rVV10 predicts that C4H6N4O4 [R-3] (at 2 GPa) has a calculated electronic band gap of 2.69 eV.